Simulation summary

NaCl-type Al0.75Sc0.25N with B substituting 2.08% of the cations (σ = 0, single SQS configuration, Al35Sc12BN48) was studied in HSE06 on r2SCAN+rVV10 geometries (remark: not checked against measurements), where its highest filled level relative to the wurtzite phase's (aligned at the anions) equals 1.02 eV and its lowest empty level relative to the wurtzite phase's (aligned at the anions) equals -0.66 eV.

Within HSE06 on r2SCAN+rVV10 geometries, zinc-blende-type ZnO alloyed with Mg at a cation fraction of 25% (σ = 0, single SQS configuration, Zn36Mg12O48) (remark: not checked against measurements) is found to have a highest filled level relative to the wurtzite phase's (aligned at the anions) of -0.09 eV and a lowest empty level relative to the wurtzite phase's (aligned at the anions) of -0.07 eV.

Ca+Ge co-substituted AlN in the zinc blende structure (cation site fractions: Ca 8.33%, Ge 8.33%) (σ = 0, single SQS configuration, Al40Ca4Ge4N48) was studied in HSE06 on r2SCAN+rVV10 geometries (remark: not checked against measurements), where its highest filled level relative to the wurtzite phase's (aligned at the anions) equals 0.15 eV and its lowest empty level relative to the wurtzite phase's (aligned at the anions) equals -0.27 eV.

Within HSE06 on r2SCAN+rVV10 geometries, zinc blende AlN with In on 8.33% of the cation sites (stress-free, one quasi-random Al44In4N48 cell) (remark: not checked against measurements) is found to have a highest filled level relative to the wurtzite phase's (aligned at the anions) of -0.03 eV and a lowest empty level relative to the wurtzite phase's (aligned at the anions) of -0.45 eV.

rock salt GaN with Li on 4.17% of the cation sites and Zr on 8.33% of the cation sites (stress-free, one quasi-random Ga42Zr4Li2N48 cell) was studied in HSE06 on r2SCAN+rVV10 geometries (remark: not checked against measurements), where its highest filled level relative to the wurtzite phase's (aligned at the anions) equals -0.16 eV and its lowest empty level relative to the wurtzite phase's (aligned at the anions) equals -0.63 eV.

zinc-blende-type ZnO alloyed with Be at a cation fraction of 33.3% (σ = 0, single SQS configuration, Zn32Be16O48) was studied in HSE06 on r2SCAN+rVV10 geometries (remark: not checked against measurements), where its highest filled level relative to the wurtzite phase's (aligned at the anions) equals 0.00 eV and its lowest empty level relative to the wurtzite phase's (aligned at the anions) equals -0.12 eV.

Within HSE06 on r2SCAN+rVV10 geometries, zinc-blende-type AlN alloyed with Cr at a cation fraction of 8.33% (σ = 0, single SQS configuration, Al44Cr4N48) (remark: not checked against measurements) is found to have a highest filled level relative to the wurtzite phase's (aligned at the anions) of 0.39 eV and a lowest empty level relative to the wurtzite phase's (aligned at the anions) of -0.44 eV.

zinc blende Al0.75Sc0.25N with Mg on 12.5% of the cation sites and compensating vacancies on 4.17% of the N sites (stress-free, one quasi-random Al30Sc12Mg6N46 cell) was studied in HSE06 on r2SCAN+rVV10 geometries (remark: not checked against measurements), where its highest filled level relative to the wurtzite phase's (aligned at the anions) equals -0.05 eV and its lowest empty level relative to the wurtzite phase's (aligned at the anions) equals -0.37 eV.

Within HSE06 on r2SCAN+rVV10 geometries, zinc blende AlN with Mg on 12.5% of the cation sites and Zr on 12.5% of the cation sites (stress-free, one quasi-random Al36Mg6Zr6N48 cell) (remark: not checked against measurements) is found to have a highest filled level relative to the wurtzite phase's (aligned at the anions) of -0.35 eV and a lowest empty level relative to the wurtzite phase's (aligned at the anions) of -0.14 eV.

zinc-blende-type Al0.67Sc0.33N alloyed with Ga at a cation fraction of 50% (σ = 0, single SQS configuration, Ga24Sc16Al8N48) was studied in HSE06 on r2SCAN+rVV10 geometries (remark: not checked against measurements), where its highest filled level relative to the wurtzite phase's (aligned at the anions) equals -0.19 eV and its lowest empty level relative to the wurtzite phase's (aligned at the anions) equals -0.14 eV.

Within HSE06 on r2SCAN+rVV10 geometries, AlN in the sodium chloride structure with Mg occupying 8.33% of the cation positions and O occupying 8.33% of the anion positions (σ = 0, single SQS configuration, Al44Mg4N44O4) (remark: not checked against measurements) is found to have a highest filled level relative to the wurtzite phase's (aligned at the anions) of 0.68 eV and a lowest empty level relative to the wurtzite phase's (aligned at the anions) of 1.52 eV.

Within HSE06 on r2SCAN+rVV10 geometries, layered hexagonal phase of AlN with a neodymium cation fraction of 33.3%, constrained to stay flat (σ = 0, single SQS configuration, Al32Nd16N48) (remark: not checked against measurements; 4f levels left out) is found to have a highest filled level relative to the wurtzite phase's (aligned at the anions) of 0.54 eV and a lowest empty level relative to the wurtzite phase's (aligned at the anions) of -0.52 eV.